Calculated properties

1. MoS$_{2}$ (4 ML, layer sequence AbA BcB CbC BaB), sites lettered from the bottom, anions in capitals: optB86b-vdW (remark: not checked against measurements) atom-averaged electrostatic potential of layer 2 minus that of layer 1 (counting from the bottom) -50.4 mV, atom-averaged electrostatic potential of layer 3 minus that of layer 2 (counting from the bottom) -1.2 mV, atom-averaged electrostatic potential of layer 4 minus that of layer 3 (counting from the bottom) -65.3 mV
2. 5-ML WSe$_{2}$ with AbA/BcB/AbA/BaB/AbA interlayer registry, sites lettered from the bottom, anions in capitals: rev-vdW-DF2 with spin-orbit coupling (remark: not checked against measurements) atom-averaged electrostatic potential of layer 2 minus that of layer 1 (counting from the bottom) -40.3 mV, atom-averaged electrostatic potential of layer 3 minus that of layer 2 (counting from the bottom) 49.6 mV, atom-averaged electrostatic potential of layer 4 minus that of layer 3 (counting from the bottom) 0.4 mV, atom-averaged electrostatic potential of layer 5 minus that of layer 4 (counting from the bottom) -9.3 mV